Computed values

[PBEsol, harmonic] Ru₂TiHf (P4/mmm): softest optical mode frequency at q = 0 in GGA-PBEsol (negative if unstable) = 120 cm⁻¹, highest Γ-point phonon frequency without LO-TO splitting (PBEsol) = 328 cm⁻¹, PBEsol-calculated frequency of the lowest-lying cell-doubling phonon (negative for an unstable mode) = 60 cm⁻¹, largest imaginary phonon frequency from PBEsol (shown as negative, 0 if none) = 0 cm⁻¹, highest phonon frequency calculated with PBEsol = 328 cm⁻¹, average phonon frequency (PBEsol) = 184 cm⁻¹
[PBEsol, harmonic] ZrRh (Pm-3m): softest optical mode frequency at q = 0 in GGA-PBEsol (negative if unstable) = 163 cm⁻¹, highest Γ-point phonon frequency without LO-TO splitting (PBEsol) = 163 cm⁻¹, PBEsol-calculated frequency of the lowest-lying cell-doubling phonon (negative for an unstable mode) = 57 cm⁻¹, PBEsol frequency of the most unstable phonon mode (negative, or 0 if no mode is imaginary) = -40 cm⁻¹, highest phonon frequency calculated with PBEsol = 229 cm⁻¹
[PBEsol, harmonic] RbHClF (Pmn21): softest optical mode frequency at q = 0 in GGA-PBEsol (negative if unstable) = 32 cm⁻¹, highest Γ-point phonon frequency without LO-TO splitting (PBEsol) = 2642 cm⁻¹, PBEsol-calculated frequency of the lowest-lying cell-doubling phonon (negative for an unstable mode) = 21 cm⁻¹, largest imaginary phonon frequency from PBEsol (shown as negative, 0 if none) = 0 cm⁻¹, highest phonon frequency calculated with PBEsol = 2710 cm⁻¹, average phonon frequency (PBEsol) = 445 cm⁻¹
[PBEsol, harmonic] AlZnIr₂ (Fm-3m), element: Zn: softest optical mode frequency at q = 0 in GGA-PBEsol (negative if unstable) = 151 cm⁻¹, highest Γ-point phonon frequency without LO-TO splitting (PBEsol) = 320 cm⁻¹, PBEsol-calculated frequency of the lowest-lying cell-doubling phonon (negative for an unstable mode) = 89 cm⁻¹, largest imaginary phonon frequency from PBEsol (shown as negative, 0 if none) = 0 cm⁻¹, highest phonon frequency calculated with PBEsol = 357 cm⁻¹, average phonon frequency (PBEsol) = 194 cm⁻¹
[PBEsol, harmonic] AlThSm₂C (P4/mmm): softest optical mode frequency at q = 0 in GGA-PBEsol (negative if unstable) = 70 cm⁻¹, highest Γ-point phonon frequency without LO-TO splitting (PBEsol) = 392 cm⁻¹, PBEsol-calculated frequency of the lowest-lying cell-doubling phonon (negative for an unstable mode) = -2 cm⁻¹, highest phonon frequency calculated with PBEsol = 461 cm⁻¹
[PBEsol, harmonic] VBeK₂F₆ (Fm-3m), element: Be: softest optical mode frequency at q = 0 in GGA-PBEsol (negative if unstable) = 121 cm⁻¹, highest Γ-point phonon frequency without LO-TO splitting (PBEsol) = 528 cm⁻¹, PBEsol-calculated frequency of the lowest-lying cell-doubling phonon (negative for an unstable mode) = 91 cm⁻¹, largest imaginary phonon frequency from PBEsol (shown as negative, 0 if none) = 0 cm⁻¹, highest phonon frequency calculated with PBEsol = 547 cm⁻¹, average phonon frequency (PBEsol) = 255 cm⁻¹
[PBEsol, harmonic] ZnTbAsO (P4/nmm): softest optical mode frequency at q = 0 in GGA-PBEsol (negative if unstable) = 54 cm⁻¹, highest Γ-point phonon frequency without LO-TO splitting (PBEsol) = 507 cm⁻¹, PBEsol-calculated frequency of the lowest-lying cell-doubling phonon (negative for an unstable mode) = 29 cm⁻¹, largest imaginary phonon frequency from PBEsol (shown as negative, 0 if none) = 0 cm⁻¹, top of the phonon spectrum calculated with PBEsol = 572 cm⁻¹, average phonon frequency (PBEsol) = 209 cm⁻¹
[PBEsol, harmonic] RbAc2CuTeSe3 (Cmcm), element: Rb: softest optical mode frequency at q = 0 in GGA-PBEsol (negative if unstable) = 25 cm⁻¹, highest Γ-point phonon frequency without LO-TO splitting (PBEsol) = 203 cm⁻¹, PBEsol-calculated frequency of the lowest-lying cell-doubling phonon (negative for an unstable mode) = 16 cm⁻¹, largest imaginary phonon frequency from PBEsol (shown as negative, 0 if none) = 0 cm⁻¹, highest phonon frequency calculated with PBEsol = 208 cm⁻¹, average phonon frequency (PBEsol) = 98 cm⁻¹
[PBEsol, harmonic] NaN₃ (I4/mcm), element: Na: softest optical mode frequency at q = 0 in GGA-PBEsol (negative if unstable) = 75 cm⁻¹, highest Γ-point phonon frequency without LO-TO splitting (PBEsol) = 2135 cm⁻¹, PBEsol-calculated frequency of the lowest-lying cell-doubling phonon (negative for an unstable mode) = 9 cm⁻¹, largest imaginary phonon frequency from PBEsol (shown as negative, 0 if none) = 0 cm⁻¹, highest phonon frequency calculated with PBEsol = 2188 cm⁻¹, average phonon frequency (PBEsol) = 497 cm⁻¹
[PBEsol, harmonic] Rh3Pb7 (Im-3m): softest optical mode frequency at q = 0 in GGA-PBEsol (negative if unstable) = 13 cm⁻¹, highest Γ-point phonon frequency without LO-TO splitting (PBEsol) = 152 cm⁻¹, PBEsol-calculated frequency of the lowest-lying cell-doubling phonon (negative for an unstable mode) = 29 cm⁻¹, largest imaginary phonon frequency from PBEsol (shown as negative, 0 if none) = 0 cm⁻¹, highest phonon frequency calculated with PBEsol = 157 cm⁻¹, average phonon frequency (PBEsol) = 89 cm⁻¹
[PBEsol, harmonic] Rh₂CaSi₂ (I4/mmm): softest optical mode frequency at q = 0 in GGA-PBEsol (negative if unstable) = 174 cm⁻¹, highest Γ-point phonon frequency without LO-TO splitting (PBEsol) = 423 cm⁻¹, PBEsol-calculated frequency of the lowest-lying cell-doubling phonon (negative for an unstable mode) = 86 cm⁻¹, largest imaginary phonon frequency from PBEsol (shown as negative, 0 if none) = 0 cm⁻¹, highest phonon frequency calculated with PBEsol = 423 cm⁻¹, average phonon frequency (PBEsol) = 239 cm⁻¹
[PBEsol, harmonic] TcNaO₃ (Pm-3m): softest optical mode frequency at q = 0 in GGA-PBEsol (negative if unstable) = 123 cm⁻¹, highest Γ-point phonon frequency without LO-TO splitting (PBEsol) = 664 cm⁻¹, PBEsol-calculated frequency of the lowest-lying cell-doubling phonon (negative for an unstable mode) = -63 cm⁻¹, largest imaginary phonon frequency from PBEsol (shown as negative, 0 if none) = -63 cm⁻¹, highest phonon frequency calculated with PBEsol = 800 cm⁻¹, octahedral rotation mode frequency in PBEsol (negative values denote imaginary frequencies) = -61 cm⁻¹
[PBEsol, harmonic] SrBaNF (R3m): softest optical mode frequency at q = 0 in GGA-PBEsol (negative if unstable) = 77 cm⁻¹, highest Γ-point phonon frequency without LO-TO splitting (PBEsol) = 418 cm⁻¹, PBEsol-calculated frequency of the lowest-lying cell-doubling phonon (negative for an unstable mode) = 23 cm⁻¹, largest imaginary phonon frequency from PBEsol (shown as negative, 0 if none) = 0 cm⁻¹, highest phonon frequency calculated with PBEsol = 462 cm⁻¹, average phonon frequency (PBEsol) = 169 cm⁻¹
[PBEsol, harmonic] CaLiP (P6₃/mmc): softest optical mode frequency at q = 0 in GGA-PBEsol (negative if unstable) = 92 cm⁻¹, highest Γ-point phonon frequency without LO-TO splitting (PBEsol) = 469 cm⁻¹, PBEsol-calculated frequency of the lowest-lying cell-doubling phonon (negative for an unstable mode) = -81 cm⁻¹, largest imaginary phonon frequency from PBEsol (shown as negative, 0 if none) = -81 cm⁻¹, highest phonon frequency calculated with PBEsol = 495 cm⁻¹
[PBEsol, harmonic] KLa2CuSeS3 (Cmcm), element: K: softest optical mode frequency at q = 0 in GGA-PBEsol (negative if unstable) = 32 cm⁻¹, highest Γ-point phonon frequency without LO-TO splitting (PBEsol) = 321 cm⁻¹, PBEsol-calculated frequency of the lowest-lying cell-doubling phonon (negative for an unstable mode) = 22 cm⁻¹, largest imaginary phonon frequency from PBEsol (shown as negative, 0 if none) = 0 cm⁻¹, highest phonon frequency calculated with PBEsol = 329 cm⁻¹, average phonon frequency (PBEsol) = 151 cm⁻¹
[PBEsol, harmonic] Pd₂YGe₂ (I4/mmm), element: Ge: softest optical mode frequency at q = 0 in GGA-PBEsol (negative if unstable) = 81 cm⁻¹, highest Γ-point phonon frequency without LO-TO splitting (PBEsol) = 272 cm⁻¹, PBEsol-calculated frequency of the lowest-lying cell-doubling phonon (negative for an unstable mode) = 54 cm⁻¹, largest imaginary phonon frequency from PBEsol (shown as negative, 0 if none) = 0 cm⁻¹, highest phonon frequency calculated with PBEsol = 280 cm⁻¹, average phonon frequency (PBEsol) = 144 cm⁻¹
[PBEsol, harmonic] CaGeO₃ (R-3c): softest optical mode frequency at q = 0 in GGA-PBEsol (negative if unstable) = 54 cm⁻¹, highest Γ-point phonon frequency without LO-TO splitting (PBEsol) = 780 cm⁻¹, PBEsol-calculated frequency of the lowest-lying cell-doubling phonon (negative for an unstable mode) = 83 cm⁻¹, largest imaginary phonon frequency from PBEsol (shown as negative, 0 if none) = 0 cm⁻¹, highest phonon frequency calculated with PBEsol = 780 cm⁻¹, average phonon frequency (PBEsol) = 345 cm⁻¹
[PBEsol, harmonic] Zn₂Cu₂Y₅Ca₃ (P4/mmm), element: Ca: softest optical mode frequency at q = 0 in GGA-PBEsol (negative if unstable) = 29 cm⁻¹, highest Γ-point phonon frequency without LO-TO splitting (PBEsol) = 168 cm⁻¹, PBEsol-calculated frequency of the lowest-lying cell-doubling phonon (negative for an unstable mode) = 12 cm⁻¹, largest imaginary phonon frequency from PBEsol (shown as negative, 0 if none) = 0 cm⁻¹, highest phonon frequency calculated with PBEsol = 204 cm⁻¹, average phonon frequency (PBEsol) = 113 cm⁻¹
[PBEsol, harmonic] Pd₃LiNa₂ (R-3m): softest optical mode frequency at q = 0 in GGA-PBEsol (negative if unstable) = 79 cm⁻¹, highest Γ-point phonon frequency without LO-TO splitting (PBEsol) = 423 cm⁻¹, PBEsol-calculated frequency of the lowest-lying cell-doubling phonon (negative for an unstable mode) = 49 cm⁻¹, largest imaginary phonon frequency from PBEsol (shown as negative, 0 if none) = 0 cm⁻¹, highest phonon frequency calculated with PBEsol = 429 cm⁻¹, average phonon frequency (PBEsol) = 170 cm⁻¹
[PBEsol, harmonic] ThPtSn (F-43m), element: Sn: softest optical mode frequency at q = 0 in GGA-PBEsol (negative if unstable) = 113 cm⁻¹, highest Γ-point phonon frequency without LO-TO splitting (PBEsol) = 143 cm⁻¹, PBEsol-calculated frequency of the lowest-lying cell-doubling phonon (negative for an unstable mode) = 61 cm⁻¹, largest imaginary phonon frequency from PBEsol (shown as negative, 0 if none) = 0 cm⁻¹, highest phonon frequency calculated with PBEsol = 160 cm⁻¹, average phonon frequency (PBEsol) = 106 cm⁻¹
[PBEsol, harmonic] ThGeO₄ (P-43m): softest optical mode frequency at q = 0 in GGA-PBEsol (negative if unstable) = 115 cm⁻¹, highest Γ-point phonon frequency without LO-TO splitting (PBEsol) = 893 cm⁻¹, PBEsol-calculated frequency of the lowest-lying cell-doubling phonon (negative for an unstable mode) = -74 cm⁻¹, largest imaginary phonon frequency from PBEsol (shown as negative, 0 if none) = -74 cm⁻¹, highest phonon frequency calculated with PBEsol = 906 cm⁻¹
[PBEsol, harmonic] SmLiSiO₄ (I-4): softest optical mode frequency at q = 0 in GGA-PBEsol (negative if unstable) = 178 cm⁻¹, highest Γ-point phonon frequency without LO-TO splitting (PBEsol) = 875 cm⁻¹, PBEsol-calculated frequency of the lowest-lying cell-doubling phonon (negative for an unstable mode) = 81 cm⁻¹, largest imaginary phonon frequency from PBEsol (shown as negative, 0 if none) = 0 cm⁻¹, highest phonon frequency calculated with PBEsol = 977 cm⁻¹, average phonon frequency (PBEsol) = 440 cm⁻¹
[PBEsol, harmonic] YB₂C₂ (P4/mbm): softest optical mode frequency at q = 0 in GGA-PBEsol (negative if unstable) = 158 cm⁻¹, highest Γ-point phonon frequency without LO-TO splitting (PBEsol) = 1348 cm⁻¹, PBEsol-calculated frequency of the lowest-lying cell-doubling phonon (negative for an unstable mode) = 124 cm⁻¹, largest imaginary phonon frequency from PBEsol (shown as negative, 0 if none) = 0 cm⁻¹, highest phonon frequency calculated with PBEsol = 1351 cm⁻¹, average phonon frequency (PBEsol) = 593 cm⁻¹
[PBEsol, harmonic] LiZr2N3 (C2/m): softest optical mode frequency at q = 0 in GGA-PBEsol (negative if unstable) = 87 cm⁻¹, highest Γ-point phonon frequency without LO-TO splitting (PBEsol) = 653 cm⁻¹, PBEsol-calculated frequency of the lowest-lying cell-doubling phonon (negative for an unstable mode) = 58 cm⁻¹, largest imaginary phonon frequency from PBEsol (shown as negative, 0 if none) = 0 cm⁻¹, highest phonon frequency calculated with PBEsol = 667 cm⁻¹, average phonon frequency (PBEsol) = 352 cm⁻¹